First-principles data

Calculations on the (11-20) surface plane of rhombohedral BaIrGa2 (space group R-3m) (8.6 Å thick film) with PBEsol yield an average DOS within approximately ±0.2 eV of the Fermi level of 0.763 states/eV per atom.

Calculations on a 2D form of 4H-CdBr2 (4L) with GW (G₀W₀@r2SCAN) yield a calculated bandgap of 5.12 eV. As measured, bulk CdBr2 (R-3m) has a band gap of 4.47 eV.

With vdW-DF-C09, we obtain for monoclinic Fe3Co4Pt3Ni2 (space group Pm) an average DOS within approximately ±0.4 eV of the Fermi level of 1.069 states/eV per atom, a near-EF spin polarization of -53.77 % and a largest local spin magnetic moment μ_spin of 2.773 μ_B.

Calculations on a 2D form of VMoNbS6 with r2SCAN+rVV10 yield an ionization energy of 6.04 eV.

With r²SCAN, we obtain for a (100)-oriented film of CuBiO3 (roughly 10 angstroms thick, using the ordered phase's crystallographic axes, outermost bismuth atoms replaced by antimony) an average DOS within approximately ±0.2 eV of the Fermi level of 0.310 states/eV per atom.

With optPBE-vdW, we obtain for the (110) surface of Ti2Ru3Ga (space group P4/mmm) (8.6 Å film) a work function φ of 4.72 eV.

With PBEsol, we obtain for the (001) surface plane of tetragonal FeAuZn (space group P4/nmm) (9.5 Å thick film) a work function φ of 4.93 eV.

With r²SCAN, we obtain for monoclinic InAl3AsSb3 (space group Cm) a harmonic average of the effective mass of holes over crystal directions of 0.177 m0.

With optPBE-vdW, we obtain for the (10-11) surface of BaZn2Bi2 (space group P-3m1) (7.2 Å film) (remark: doubtful: the gap is so narrow that the bands may be crossed or inverted) a calculated minimum vertical band gap of 0.336 eV.

With r²SCAN, we obtain for the (11-20) surface plane of trigonal Al4PAs3 (space group P3m1) (4.0 Å thick film) an electron affinity of 3.60 eV.

With BEEF-vdW, we obtain for the (110) surface plane of tetragonal Ni3Fe (space group P4/mmm) (3.5 Å thick film) (remark: doubtful: it includes the strain energy of another functional's geometry) an E_surf of 2.17 J/m^2.

Calculations on Sc on the Ge site (ScGe) (site 1 of 2) in orthorhombic GeSe2 (space group Fdd2) (1/12 substitution) with r²SCAN yield a calculated largest eigenvalue gap in the neighborhood of the Fermi level of 1.118 eV and a calculated energy gap between occupied and unoccupied states of 0.000 eV. Experiment gives undoped GeSe2 (amorphous) an optical gap of 2.25 eV.

With vdW-DF3-opt1, we obtain for the (010) surface plane of monoclinic Cd4S3Te (space group Cm) (4.2 Å thick film) an ionization energy of 6.08 eV.

With PBEsol+DMFT, we obtain for monoclinic V2MoSe6 (space group C2/m) a largest persistent d-electron local moment in the paramagnet of 0.199 μ_B, a maximum instantaneous local moment of a d shell of 1.824 μ_B and a m*/m_band of 1.192.

Calculations on Cu on the Fe site (CuFe) in tetragonal Sr3CaFe4O12 (space group P4/mmm) (1/8 substitution) with r2SCAN+rVV10 (remark: doubtful) yield an average DOS within approximately ±0.4 eV of the Fermi level of 0.131 states/eV per atom, a near-EF spin polarization of 23.75 %, a total spin magnetic moment of the cell of 24.92 μ_B and a largest local spin magnetic moment μ_spin of 3.155 μ_B.

With AM05, we obtain for hexagonal Hf5Si3 (space group P6_3/mcm) an average DOS within approximately ±0.4 eV of the Fermi level of 0.485 states/eV per atom.

With r²SCAN, we obtain for Sr on the La site (SrLa) (site 1 of 2) in hexagonal LaAlGe (space group P6_3/mmc) (1/12 substitution) a substitution energy of 0.67 eV.

With r²SCAN, we obtain for the (110) surface plane of tetragonal CrIr (space group P4/mmm) (9.3 Å thick film) (remark: doubtful: the run may have ended in a false, metastable or unconverged electronic or spin state) a work function φ of 4.91 eV.

With PBEsol, we obtain for Na6CdGe2 (space group C2/m) a formation energy per atom of -0.09 eV atom⁻¹.

With HSE06+D3, we obtain for Te2BiAsCl2 (space group Cm) an average bond length from As to its 6 closest atoms of 2.871 Å and an average bond length from Bi to its 6 closest atoms of 2.935 Å.

Calculations on tetragonal FeIrPt6 (space group I4/mmm) with PBEsol yield an atomic volume of 14.5 A^3/atom.

With GFN1-xTB (tight binding), we obtain for monoclinic Ge3Si (space group C2) a calculated largest eigenvalue gap in the neighborhood of the Fermi level of 0.630 eV and a calculated energy gap between occupied and unoccupied states of 0.630 eV.

With PBEsol+DMFT, we obtain for Ir on the Ru site (IrRu) (site 4 of 4) in orthorhombic TaNbRu4Rh2 (space group Pmm2) (1/16 substitution) a largest persistent d-electron local moment in the paramagnet of 0.176 μ_B and a maximum instantaneous local moment of a d shell of 1.702 μ_B.

Calculations on a sheet of AsSeCl (space group P21/m) (2 layers) with HSEsol yield a calculated minimum vertical band gap of 1.708 eV.